First-principles data

* YRhBC [P4/nmm], C_{B}×, calculated in a cell of 32 atoms: DFT (r2SCAN) average DOS within approximately ±0.4 eV of the Fermi level 0.381 states/eV per atom